compound  space group  system  functional  substitutional energy [eV]
Ca2VN3  Cmc21  Ta_V, substituted fraction x = 1/6  HSE06  -0.4